AMSET without the carriers' screening of phonons (r2SCAN's bands fitted to HSE06's, with spin-orbit coupling) run on CaBi2Se4 (R-3m) finished: AMSET-calculated electron mobility μ_e at 900 K = 19 cm²/(V s), maximum n-type power factor at 900 K (AMSET) = 2.6 μW/(cm K²), Seebeck coefficient calculated with AMSET at 900 K and an electron concentration of 10¹⁹ cm⁻³ = -265 μV/K, ZT at optimal n-type doping (T = 900 K, assumed κ_L) = 0.20, AMSET electron mobility along the second-best axis at 900 K = 26 cm²/(V s), polar optical phonon scattering rate of electrons in the pure crystal at 900 K = 247.5 per ps
AMSET without the carriers' screening of phonons (r2SCAN's bands fitted to HSE06's, with spin-orbit coupling) run on YSb3Te6 (P21/m) finished: AMSET-calculated electron mobility μ_e at 900 K = 7 cm²/(V s), maximum n-type power factor at 900 K (AMSET) = 6.0 μW/(cm K²), Seebeck coefficient calculated with AMSET at 900 K and an electron concentration of 10¹⁹ cm⁻³ = -263 μV/K, ZT at optimal n-type doping (T = 900 K, assumed κ_L) = 0.46, AMSET electron mobility along the second-best axis at 900 K = 6 cm²/(V s), polar optical phonon scattering rate of electrons in the pure crystal at 900 K = 219.5 per ps
AMSET without the carriers' screening of phonons (r2SCAN's bands fitted to HSE06's, with spin-orbit coupling) run on pseudowollastonite-type SrGeO3 finished: AMSET-calculated electron mobility μ_e at 900 K = 5 cm²/(V s), maximum n-type power factor at 900 K (AMSET) = 1.8 μW/(cm K²), Seebeck coefficient calculated with AMSET at 900 K and an electron concentration of 10¹⁹ cm⁻³ = -329 μV/K, ZT at optimal n-type doping (T = 900 K, assumed κ_L) = 0.14, AMSET electron mobility along the second-best axis at 900 K = 5 cm²/(V s), polar optical phonon scattering rate of electrons in the pure crystal at 900 K = 703.4 per ps
AMSET without the carriers' screening of phonons (r2SCAN's bands fitted to HSE06's, with spin-orbit coupling) run on RbZn(SO4)Cl (P21/c) finished: AMSET-calculated electron mobility μ_e at 900 K = 3 cm²/(V s), maximum n-type power factor at 900 K (AMSET) = 1.4 μW/(cm K²), Seebeck coefficient calculated with AMSET at 900 K and an electron concentration of 10¹⁹ cm⁻³ = -355 μV/K, ZT at optimal n-type doping (T = 900 K, assumed κ_L) = 0.11, AMSET electron mobility along the second-best axis at 900 K = 3 cm²/(V s), polar optical phonon scattering rate of electrons in the pure crystal at 900 K = 1057.3 per ps
AMSET without the carriers' screening of phonons (r2SCAN's bands fitted to HSE06's, with spin-orbit coupling) run on ZrSnO4 (P2/c), temperature: 900, bands: hse06, carriers: electrons, doping: 19 finished: AMSET-calculated electron mobility μ_e at 900 K = 3 cm²/(V s), AMSET electron mobility along the second-best axis at 900 K = 4 cm²/(V s), POP share of the total electron scattering rate at 900 K (pure crystal) = 96 %, polar optical phonon scattering rate of electrons in the pure crystal at 900 K = 570.7 per ps, AMSET-calculated mobility at 900 K for an electron concentration of 10¹⁹ cm⁻³ = 3 cm²/(V s), AMSET n-type conductivity at 900 K for n = 10¹⁹ cm⁻³ = 5 S/cm
AMSET without the carriers' screening of phonons (r2SCAN's bands fitted to HSE06's, with spin-orbit coupling) run on ordered MgSe0.2S0.8 (R-3m), temperature: 900, bands: hse06, carriers: electrons, doping: 19 finished: AMSET-calculated electron mobility μ_e at 900 K = 13 cm²/(V s), AMSET electron mobility along the second-best axis at 900 K = 13 cm²/(V s), POP share of the total electron scattering rate at 900 K (pure crystal) = 99 %, polar optical phonon scattering rate of electrons in the pure crystal at 900 K = 375.9 per ps, AMSET-calculated mobility at 900 K for an electron concentration of 10¹⁹ cm⁻³ = 12 cm²/(V s), AMSET n-type conductivity at 900 K for n = 10¹⁹ cm⁻³ = 20 S/cm
AMSET, without screening, in r2SCAN with spin-orbit coupling run on ScAlO3 (P63cm), temperature: 900, carriers: electrons, doping: 19 finished: AMSET-calculated electron mobility μ_e at 900 K = 0.0 cm²/(V s), Seebeck coefficient calculated with AMSET at 900 K and an electron concentration of 10¹⁹ cm⁻³ = -653 μV/K, maximum n-type power factor at 900 K (AMSET) = 1.8 μW/(cm K²)
AMSET without the carriers' screening of phonons (r2SCAN's bands fitted to HSE06's, without spin-orbit coupling) run on Ba3W2O9 (R-3c), temperature: 900, bands: hse06, carriers: electrons, doping: 19 finished: AMSET-calculated electron mobility μ_e at 900 K = 0.0 cm²/(V s), AMSET electron mobility along the second-best axis at 900 K = 0.0 cm²/(V s), POP share of the total electron scattering rate at 900 K (pure crystal) = 99 %, polar optical phonon scattering rate of electrons in the pure crystal at 900 K = 1732.6 per ps, AMSET-calculated mobility at 900 K for an electron concentration of 10¹⁹ cm⁻³ = 0.0 cm²/(V s), AMSET n-type conductivity at 900 K for n = 10¹⁹ cm⁻³ = 0.00 S/cm
AMSET without the carriers' screening of phonons (r2SCAN's bands fitted to HSE06's, with spin-orbit coupling) run on γ-Ca2SiO4 (Pnma) finished: AMSET-calculated electron mobility μ_e at 900 K = 4 cm²/(V s), maximum n-type power factor at 900 K (AMSET) = 1.7 μW/(cm K²), Seebeck coefficient calculated with AMSET at 900 K and an electron concentration of 10¹⁹ cm⁻³ = -343 μV/K, ZT at optimal n-type doping (T = 900 K, assumed κ_L) = 0.13, AMSET electron mobility along the second-best axis at 900 K = 5 cm²/(V s), polar optical phonon scattering rate of electrons in the pure crystal at 900 K = 657.7 per ps
AMSET without the carriers' screening of phonons (r2SCAN's bands fitted to HSE06's, with spin-orbit coupling) run on K2Sn2O3 (I213) finished: AMSET-calculated electron mobility μ_e at 900 K = 6 cm²/(V s), maximum n-type power factor at 900 K (AMSET) = 15.2 μW/(cm K²), Seebeck coefficient calculated with AMSET at 900 K and an electron concentration of 10¹⁹ cm⁻³ = -476 μV/K, ZT at optimal n-type doping (T = 900 K, assumed κ_L) = 0.66, AMSET electron mobility along the second-best axis at 900 K = 6 cm²/(V s), polar optical phonon scattering rate of electrons in the pure crystal at 900 K = 298.9 per ps
AMSET without the carriers' screening of phonons (r2SCAN's bands fitted to HSE06's, with spin-orbit coupling) run on Pb2P2Se6 (P21/c), temperature: 900, bands: hse06, carriers: electrons, doping: 19 finished: AMSET-calculated electron mobility μ_e at 900 K = 3 cm²/(V s), AMSET electron mobility along the second-best axis at 900 K = 2 cm²/(V s), POP share of the total electron scattering rate at 900 K (pure crystal) = 99 %, polar optical phonon scattering rate of electrons in the pure crystal at 900 K = 610.9 per ps, AMSET-calculated mobility at 900 K for an electron concentration of 10¹⁹ cm⁻³ = 3 cm²/(V s), AMSET n-type conductivity at 900 K for n = 10¹⁹ cm⁻³ = 4 S/cm
AMSET without the carriers' screening of phonons (r2SCAN's bands fitted to HSE06's, with spin-orbit coupling) run on Mg2Cd3TeS4 (I-4m2) finished: AMSET-calculated electron mobility μ_e at 900 K = 39 cm²/(V s), maximum n-type power factor at 900 K (AMSET) = 3.9 μW/(cm K²), Seebeck coefficient calculated with AMSET at 900 K and an electron concentration of 10¹⁹ cm⁻³ = -240 μV/K, ZT at optimal n-type doping (T = 900 K, assumed κ_L) = 0.28, AMSET electron mobility along the second-best axis at 900 K = 39 cm²/(V s), polar optical phonon scattering rate of electrons in the pure crystal at 900 K = 193.5 per ps
AMSET without the carriers' screening of phonons (r2SCAN's bands fitted to HSE06's, with spin-orbit coupling) run on Cd2PI (I-42d) finished: AMSET-calculated electron mobility μ_e at 900 K = 36 cm²/(V s), maximum n-type power factor at 900 K (AMSET) = 2.9 μW/(cm K²), Seebeck coefficient calculated with AMSET at 900 K and an electron concentration of 10¹⁹ cm⁻³ = -217 μV/K, ZT at optimal n-type doping (T = 900 K, assumed κ_L) = 0.22, AMSET electron mobility along the second-best axis at 900 K = 37 cm²/(V s), polar optical phonon scattering rate of electrons in the pure crystal at 900 K = 252.6 per ps
AMSET without the carriers' screening of phonons (r2SCAN's bands fitted to HSE06's, with spin-orbit coupling) run on BiCdO3 (R3) finished: AMSET-calculated electron mobility μ_e at 900 K = 2 cm²/(V s), maximum n-type power factor at 900 K (AMSET) = 4.1 μW/(cm K²), Seebeck coefficient calculated with AMSET at 900 K and an electron concentration of 10¹⁹ cm⁻³ = -484 μV/K, ZT at optimal n-type doping (T = 900 K, assumed κ_L) = 0.29, AMSET electron mobility along the second-best axis at 900 K = 1 cm²/(V s), polar optical phonon scattering rate of electrons in the pure crystal at 900 K = 624.3 per ps
AMSET without the carriers' screening of phonons (r2SCAN's bands fitted to HSE06's, with spin-orbit coupling) run on SrZn2N2 (P-3m1) finished: AMSET-calculated electron mobility μ_e at 900 K = 60 cm²/(V s), maximum n-type power factor at 900 K (AMSET) = 4.0 μW/(cm K²), Seebeck coefficient calculated with AMSET at 900 K and an electron concentration of 10¹⁹ cm⁻³ = -207 μV/K, ZT at optimal n-type doping (T = 900 K, assumed κ_L) = 0.28, AMSET electron mobility along the second-best axis at 900 K = 61 cm²/(V s), polar optical phonon scattering rate of electrons in the pure crystal at 900 K = 147.9 per ps
AMSET, without screening, in r2SCAN with spin-orbit coupling run on La3AgSnS7 (P63), temperature: 900, carriers: electrons, doping: 19 finished: AMSET-calculated electron mobility μ_e at 900 K = 1 cm²/(V s), Seebeck coefficient calculated with AMSET at 900 K and an electron concentration of 10¹⁹ cm⁻³ = -556 μV/K, maximum n-type power factor at 900 K (AMSET) = 3.4 μW/(cm K²)
AMSET without the carriers' screening of phonons (r2SCAN's bands fitted to HSE06's, with spin-orbit coupling) run on Ga2MoO6 (P42/mnm) finished: AMSET-calculated electron mobility μ_e at 900 K = 4 cm²/(V s), maximum n-type power factor at 900 K (AMSET) = 2.8 μW/(cm K²), Seebeck coefficient calculated with AMSET at 900 K and an electron concentration of 10¹⁹ cm⁻³ = -389 μV/K, ZT at optimal n-type doping (T = 900 K, assumed κ_L) = 0.21, AMSET electron mobility along the second-best axis at 900 K = 2 cm²/(V s), polar optical phonon scattering rate of electrons in the pure crystal at 900 K = 545.1 per ps
AMSET without the carriers' screening of phonons (r2SCAN's bands fitted to HSE06's, with spin-orbit coupling) run on YAgTe2 (P-421m) finished: AMSET-calculated electron mobility μ_e at 900 K = 11 cm²/(V s), maximum n-type power factor at 900 K (AMSET) = 22.6 μW/(cm K²), Seebeck coefficient calculated with AMSET at 900 K and an electron concentration of 10¹⁹ cm⁻³ = -483 μV/K, ZT at optimal n-type doping (T = 900 K, assumed κ_L) = 0.99, AMSET electron mobility along the second-best axis at 900 K = 6 cm²/(V s), polar optical phonon scattering rate of electrons in the pure crystal at 900 K = 256.9 per ps
AMSET, without screening, in r2SCAN with spin-orbit coupling run on sulvanite-type Cu3VTe4, temperature: 900, carriers: electrons, doping: 19 finished: AMSET-calculated electron mobility μ_e at 900 K = 5 cm²/(V s), Seebeck coefficient calculated with AMSET at 900 K and an electron concentration of 10¹⁹ cm⁻³ = -552 μV/K, maximum n-type power factor at 900 K (AMSET) = 30.9 μW/(cm K²)
AMSET without the carriers' screening of phonons (r2SCAN's bands fitted to HSE06's, with spin-orbit coupling) run on Cu3Mg2SbO6 (R-3c) finished: AMSET-calculated electron mobility μ_e at 900 K = 12 cm²/(V s), maximum n-type power factor at 900 K (AMSET) = 4.7 μW/(cm K²), Seebeck coefficient calculated with AMSET at 900 K and an electron concentration of 10¹⁹ cm⁻³ = -362 μV/K, ZT at optimal n-type doping (T = 900 K, assumed κ_L) = 0.33, AMSET electron mobility along the second-best axis at 900 K = 10 cm²/(V s), polar optical phonon scattering rate of electrons in the pure crystal at 900 K = 214.5 per ps
AMSET without the carriers' screening of phonons (r2SCAN's bands fitted to HSE06's, with spin-orbit coupling) run on ordered BeTe0.75Se0.25 (P-4m2) finished: AMSET-calculated electron mobility μ_e at 900 K = 45 cm²/(V s), maximum n-type power factor at 900 K (AMSET) = 27.5 μW/(cm K²), Seebeck coefficient calculated with AMSET at 900 K and an electron concentration of 10¹⁹ cm⁻³ = -407 μV/K, ZT at optimal n-type doping (T = 900 K, assumed κ_L) = 1.11, AMSET electron mobility along the second-best axis at 900 K = 55 cm²/(V s), polar optical phonon scattering rate of electrons in the pure crystal at 900 K = 77.5 per ps
AMSET without the carriers' screening of phonons (r2SCAN's bands fitted to HSE06's, with spin-orbit coupling) run on ordered Mg0.2Zn0.8Se (I-4), temperature: 900, bands: hse06, carriers: electrons, doping: 19 finished: AMSET-calculated electron mobility μ_e at 900 K = 71 cm²/(V s), AMSET electron mobility along the second-best axis at 900 K = 71 cm²/(V s), POP share of the total electron scattering rate at 900 K (pure crystal) = 95 %, polar optical phonon scattering rate of electrons in the pure crystal at 900 K = 133.8 per ps, AMSET-calculated mobility at 900 K for an electron concentration of 10¹⁹ cm⁻³ = 60 cm²/(V s), AMSET n-type conductivity at 900 K for n = 10¹⁹ cm⁻³ = 95 S/cm
AMSET without the carriers' screening of phonons (r2SCAN's bands fitted to HSE06's, with spin-orbit coupling) run on In5P3S3 (Pmm2) finished: AMSET-calculated electron mobility μ_e at 900 K = 58 cm²/(V s), maximum n-type power factor at 900 K (AMSET) = 4.2 μW/(cm K²), Seebeck coefficient calculated with AMSET at 900 K and an electron concentration of 10¹⁹ cm⁻³ = -218 μV/K, ZT at optimal n-type doping (T = 900 K, assumed κ_L) = 0.31, AMSET electron mobility along the second-best axis at 900 K = 58 cm²/(V s), polar optical phonon scattering rate of electrons in the pure crystal at 900 K = 146.5 per ps
AMSET without the carriers' screening of phonons (r2SCAN's bands fitted to HSE06's, with spin-orbit coupling) run on palmierite-type Ba3V2O8 finished: AMSET-calculated electron mobility μ_e at 900 K = 0.0 cm²/(V s), maximum n-type power factor at 900 K (AMSET) = 0.9 μW/(cm K²), Seebeck coefficient calculated with AMSET at 900 K and an electron concentration of 10¹⁹ cm⁻³ = -573 μV/K, ZT at optimal n-type doping (T = 900 K, assumed κ_L) = 0.08, AMSET electron mobility along the second-best axis at 900 K = 0.0 cm²/(V s), polar optical phonon scattering rate of electrons in the pure crystal at 900 K = 2253.6 per ps